Computed values

bare (100)-oriented VN surface, recoil ejection of N from the surface, PKA: N with 5 N–V bonds to the surface, depth from topmost atom: 0.09 Å, E_PKA = 8.088 eV, direction: outward normal, cell: 0.67 nm², temperature: 0 K, one trajectory
functional: r2SCAN molecular dynamics
height of the N atom above its initial position at 5.2 fs: 0.54 angstrom
height of the N atom above its initial position at 10.95 fs: 1.07 angstrom
height of the N atom above its initial position at 16.74 fs: 1.51 angstrom
height of the N atom above its initial position at 26.14 fs: 2.03 angstrom
height of the N atom above its initial position at 39.63 fs: 2.56 angstrom
height of the N atom above its initial position at 56.33 fs: 3.06 angstrom